Calculations on the reaction Al(C2H5)3Br* → Al(C2H5)3* + Br* on Al/Sc-terminated Al3Sc(111) with RPBE//rev-vdW-DF2 (remark: this method puts whole depositions too far uphill) yield a ΔE of reaction with adsorbates at infinite separation of -0.20 eV.
With r2SCAN+rVV10//rev-vdW-DF2, we obtain for the reaction Ru(dmpd)2* + O* → Ru(CH3C(CH2)CHC(CH2)CH2)(dmpd)* + OH* on Ru(10-15) (dmpd: 2,4-dimethylpentadienyl) (remark: this method puts whole depositions too far uphill) a ΔE of reaction with adsorbates at infinite separation of -1.28 eV.
Calculations on the reaction AlH3Br* → AlH3* + Br* on Al-terminated γ-TiAl(110) with RPBE//rev-vdW-DF2 (remark: this method puts whole depositions too far uphill; a bond is so stretched that an adsorbate may be little more than its pieces) yield a ΔE of reaction with adsorbates at infinite separation of 0.59 eV.
With optB88-vdW//r2SCAN+rVV10, we obtain for the reaction [C2H3O2]* + Ru(tmm)(CO)3 → [C2H3O2]Ru(tmm)(CO)2* + CO (Ru(tmm)(CO)3 = tricarbonyl(trimethylenemethane)ruthenium) at a full inhibitor layer of acetic acid (bound by AcOH → C2H3O2* + ½ H2; 7.4 per nm²), less one molecule per cell, on bare W(110) surface (simulation cell cross-section 1.48 nm²) (remark: not checked against measurements) an E(adsorbed products) − E(separated reactants) of 1.24 eV and a ΔE$_{rxn}$ (separated reactants → separated products) of 1.42 eV.
With optB88-vdW//rev-vdW-DF2, we obtain for the dissociation of adsorbed CH$_{3}$CH(C)NCHCNC(CH$_{2}$)CH$_{2}$ into adsorbed CH$_{3}$CH(C)NCHCNC(CH)CH$_{2}$ and H on Ni(111) (remark: not checked against measurements) a ΔE of reaction with adsorbates at infinite separation of 0.62 eV.
Calculations on splitting of chemisorbed C$_{2}$H$_{6}$ into adsorbed C$_{2}$H$_{5}$ and a hydrogen adatom on Si-terminated C54-type TiSi$_{2}$(111) with r2SCAN+rVV10//rev-vdW-DF2 (remark: not checked against measurements) yield a ΔE of reaction with adsorbates at infinite separation of 0.05 eV.
Calculations on the reaction MoH2Cp2* + H* → MoHCp2* + H2* on Si-terminated hexagonal MoSi2(10-11) with r2SCAN+rVV10//rev-vdW-DF2 (remark: this method puts whole depositions too far uphill; the surface itself rearranges) yield a ΔE of reaction with adsorbates at infinite separation of -0.39 eV.
With optB88-vdW//rev-vdW-DF2, we obtain for the dissociation of adsorbed (CH$_{3}$)$_{3}$CN into adsorbed CH$_{3}$C(CH$_{2}$)(CH$_{3}$)N and H on Mo(110) (remark: not checked against measurements) a ΔE of reaction with adsorbates at infinite separation of -0.15 eV.
Calculations on the reaction GeH4 → GeH3* + H* (with the H going to the surface's O) on amorphous HfO$_{2}$ with 6.7 OH/nm² (simulation cell cross-section 1.19 nm²) with optB88-vdW//r2SCAN+rVV10 (remark: not checked against measurements; one patch of a glass that a learned potential made; other bonds change too) yield an E(adsorbed products) − E(separated reactants) of 0.37 eV.
With r2SCAN+rVV10, we obtain for the reaction In-O + HF → In-F + H-O of one molecule with one In-O bond in In$_{2}$O$_{3}$ in the amorphous state (for one representative 2.14 Å In–O bond, attacked In coordinated by 6 O, leaving O by 3 In, at 100° and 118° to the breaking bond) (remark: this method missed its lab check on reaction energies; a learned potential made the glass; other bonds change too; the search is unsure in glasses with a metal; the molecule falls apart with no barrier; the attacked bond doesn't fully break) an E(product) − E(empty glass) − E(free molecule) of -0.09 eV.
With r2SCAN+rVV10, we obtain for the reaction [C2H3O2]* + Mo(MeCp)(CO)2(NO) → [C2H3O2]Mo(MeCp)(CO)(NO)* + CO (Mo(MeCp)(CO)2(NO) = dicarbonyl(methylcyclopentadienyl)(nitrosyl)molybdenum) at a full inhibitor layer of acetic acid (bound by AcOH + OH* → C2H3O2* + H2O; 5.4 per nm²) on amorphous Al$_{2}$O$_{3}$ with 7.2 OH/nm² (simulation cell cross-section 1.11 nm²) (remark: not checked against measurements; one patch of a glass that a learned potential made; the reference layer relaxed to a lower form; the slab has a lower form) an E(adsorbed products) − E(separated reactants) of 0.66 eV and a ΔE$_{rxn}$ (separated reactants → separated products) of 0.80 eV.
With optB88-vdW//rev-vdW-DF2, we obtain for the surface reaction CH$_{3}$C(O)O(ads) + O(ads) → CH$_{2}$C(O)O(ads) + OH(ads) on Rh(111) (remark: not checked against measurements) a ΔE of reaction with adsorbates at infinite separation of 0.73 eV.